Calculated properties

| compound | symmetry | system | method | DOS near E_F (about ±0.4 eV) [states/eV per atom] |
|---|---|---|---|---|
| monoclinic W3MoS4Te4 | Pm | P substituting for S (PS) (site 2 of 4), 1 in 8 | DFT-LDA | 0.281 |